{"formula": "4H-silicon carbide", "case": "point defect W_i, 4H polytype, charge +1, spin 1/2, about C3v symmetry", "xc": "r2SCAN on HSE06 geometries", "net spin on all the C atoms [electrons]": 0.30, "net spin on all the Si atoms [electrons]": 0.18, "net spin on all the W atoms [electrons]": 0.52}